Calculated properties

With r²SCAN, we obtain for Ba3PbRhO6 (R-3c) a calculated band-gap energy of 0.0 eV.
With HSE, we obtain for Y2SnCl8 (C2/m) a calculated band-gap energy of 3.5 eV.
Calculations on triclinic C₁₅H₁₂ClFN₂O₅ (P1̄) with HSE yield a calculated band-gap energy of 3.1 eV.
With HSE, we obtain for tetragonal SrCa₂YbSb₂O (I4mm) a calculated band-gap energy of 1.1 eV.
Calculations on NdNpO2I2 (P4mm) with HSE (remark: 4f levels left out) yield a calculated band-gap energy of 3.1 eV.
Calculations on monoclinic C₁₈H₁₇ClFNOS (P2₁) with HSE yield a calculated band-gap energy of 3.9 eV.
With HSE, we obtain for monoclinic Li₂Cr(AsO₄)(CO₃) (P2₁/m) a calculated band-gap energy of 4.9 eV.
With HSE, we obtain for trigonal ordered LiBr₀.₈Cl₀.₂ (P3m1) a calculated band-gap energy of 6.1 eV.
Calculations on triclinic TaS₂BrCl (P1̄) with HSE yield a calculated band-gap energy of 2.4 eV.
With HSE, we obtain for orthorhombic FrRbS₂ (Imm2) a calculated band-gap energy of 2.5 eV.
Calculations on monoclinic CsRb₅ZnFeO₅ (Cm) with HSE yield a calculated band-gap energy of 2.4 eV.
Calculations on FeRh2Pt5 (Fmmm) with HSE yield a calculated band-gap energy of 0.0 eV.